Simulation summary

Q: What does RPBE//r2SCAN+rVV10 give for the ligand transfer F* + Al(CH3)3 → CH3* + AlF(CH3)2, which hands CH3 to the added Hf atom (originally bonded to 6 F) on HfF$_{4}$(100) + 1 HfF$_{4}$ unit (surface unit cell of 1.52 nm²) (remark: not checked against measurements)?
A: The adsorption energy before reaction (negative if bound) is -0.42 eV, the net reaction energy including product desorption, relative to the separated reactants is 0.30 eV, the energy change from the separated reactants to the products as adsorbed, desorption not included is -0.97 eV and the desorption energy of the gaseous reaction product is 1.27 eV.

Q: What does DFT-PBEsol give for wurtzite AlN co-doped with Ca (8.33% of cation sites) and Si (8.33% of cation sites) (0 GPa, one Al$_{40}$Ca$_{4}$Si$_{4}$N$_{48}$ quasirandom supercell, spatially uniform +P to −P switching through P6_3/mmc) (remark: the same calculation in r2SCAN+rVV10 missed its lab check; real films switch at far lower fields)?
A: The forward-switching intrinsic E$_{c}$, from the steepest gradient of the energy–polarization path is 28.4 MV/cm and the intrinsic coercive field from the maximum slope of the switching path, backward is 28.7 MV/cm.

Q: What does HSE06 + transition-state theory with a kT/h prefactor give for a Si dangling bond (backed by three Si, a centre of the Pb family) near the interface of Si$_{4}$O$_{5}$N$_{2}$/Si(001) interface (0.9 Å into the Si from interface 1, total charge +1, reaction: Si-H → bare Si + H in a nearby bond) (remark: one path at one site in one model; the products have a lower arrangement; this method missed its lab check)?
A: The log10 of the ZPE-corrected reverse rate constant in s⁻¹ at 125 °C is 8.2 and the log10 of the ZPE-corrected reverse rate constant in s⁻¹ at 400 °C is 10.3.

Q: What does hybrid DFT (HSE06) give for the point defect Al$_{\mathrm{i}}$ in InP (indium phosphide) (most stable configuration on the diffusion path) (remark: the same calculation in r2SCAN missed its lab check)?
A: The diagonal component of the isotropic elastic dipole tensor, P$_{11}$ = P$_{22}$ = P$_{33}$ (charge state +3, E$_{F}$ at VBM, positive for lattice expansion) is 10.4 eV.

Task: estimate the PBEsol on r2SCAN+rVV10 geometries result for LaScO$_{3}$ (perovskite) (film orientation: (111), biaxial strain: +2%, SG: P21/c, axes: pseudocubic, a ≤ b ≤ c) (remark: not checked against measurements).
Answer: average lanthanum Born charge along a 4.32 e, avg. La Born effective charge (BEC, bb component) 4.32 e, mean La Born charge Z* parallel to the c axis 3.94 e, average scandium Born charge along a 4.06 e, avg. Sc Born effective charge (BEC, bb component) 4.06 e and mean Sc Born charge Z* parallel to the c axis 4.02 e

Q: What does hybrid DFT (HSE06) give for V_O near the a-HfO$_{2}$/a-InGa$_{3}$Zn$_{2}$O$_{8}$ interface (2.5 Å from interface 1 in a-InGa$_{3}$Zn$_{2}$O$_{8}$, coordinated by 2 Ga and 1 In, E$_{F}$ at the a-InGa$_{3}$Zn$_{2}$O$_{8}$ VBM, chemical potential referenced to O$_{2}$ molecules) (remark: one site in one model; includes a wider rearrangement of the stack; a lower structure may be missing; not checked against measurements)?
A: The formation energy of the defect with charge q = +2 is -2.46 eV.

Q: What does harmonic transition-state theory on rev-vdW-DF2 give for the reaction Al(iPr-amd)Cl* → AlCl* + iPr-amd* on Al/Co-terminated CoAl(110) (iPr-amd: N,N'-diisopropylacetamidinate) (remark: this method missed its lab check on barriers; the program warned about an electronic state)?
A: The base-10 logarithm of the forward reaction rate constant in s⁻¹ at 200 °C is 3.6, the base-10 logarithm of the forward reaction rate constant in s⁻¹ at 300 °C is 4.9 and the base-10 logarithm of the forward reaction rate constant in s⁻¹ at 400 °C is 5.8.

Task: estimate the CCSD(T)//ωB97X-D3(BJ) result for the gas-phase dissociation SeH → Se + H (remark: not checked against measurements).
Answer: bond dissociation energy (BDE) at 0 K 3.16 eV

Q: What does r2SCAN-D4//ωB97X-D3(BJ) give for the gas-phase dissociative ionization e⁻ + Sb(SiH3) → Sb⁺ + SiH3 + 2 e⁻ (remark: not checked against measurements; an atom's spin-orbit lowering may be too small)?
A: The thermochemical threshold at 0 K is 11.03 eV.

Q: What does LAK + Landauer transport give for Mo substituting for Si at the asymmetric 60° grain boundary (-9 3 4)/(-5 -1 20) in C11b MoSi2 (most stable configuration found, antisite areal density 6.63 nm⁻²) (remark: the same calculation in r2SCAN missed its lab check on pure metals' clean boundaries; a lower structure may exist; sensitive to the cell, as the crystal has few channels; may not be converged)?
A: The ASR (area-specific resistance) is 48.6 fΩ m², the mean electron reflection probability for incidence from the ($\bar{9}$ 3 4) grain is 83.5 %, the mean electron reflection probability for incidence from the ($\bar{5}$ $\bar{1}$ 20) grain is 85.6 % and the Landauer conductance per unit area is 0.01738 ×10¹⁵ S/m².

Q: What does scalar-relativistic PBE0 give for an isolated pair of neutral W and Pb atoms (lowest electronic state found, head-on collision, by centre-of-mass energy) (remark: not checked against measurements; lacks spin-orbit coupling, which matters here)?
A: The minimum approach distance at an energy of 1 eV is 2.140 Å, the minimum approach distance at an energy of 3 eV is 2.024 Å, the minimum approach distance at an energy of 10 eV is 1.824 Å, the minimum approach distance at an energy of 30 eV is 1.584 Å and the minimum approach distance at an energy of 100 eV is 1.293 Å.

Q: What does r2SCAN+rVV10 give for the reaction Al-O + H2S → Al-SH + H-O of one molecule with one Al-O bond in a-Al$_{2}$O$_{3}$ (at one 1.88 Å bond picked for a low transition state and for a low product, with the attacked Al bonded to 5 O, and the leaving O to 3 Al at angles of 94° and 131° to the bond, at the transition state) (remark: a learned potential made the glass; other bonds change too; the attacked bond doesn't fully break; a higher saddle may lie on the way)?
A: The QTAIM charge of the attacked Al center is 2.51 e, the q$_{Bader}$(leaving O) is -1.56 e, the Bader charge on the S atom of the molecule is -0.52 e and the partial charge (Bader) on the transferred H is 0.39 e.